DFT results

Formula & Space group & Case & Functional & net spin magnetization summed over all H sites [electrons] & net spin magnetization summed over all Hf sites [electrons] & net spin magnetization summed over all O sites [electrons] \\
\hline
monoclinic HfO2 & P21/c & vacancy of O next to interstitial H, charge -2, spin 1/2, on the O site with 4 Hf at a mean 2.20 Å, about C1 symmetry & HSE06 & 0.01 & 0.69 & 0.29 \\